Compound, Space group, Method, E_f [eV/atom]
In2Ga4N4SbAs, "C2, No. 5", r²SCAN, -0.15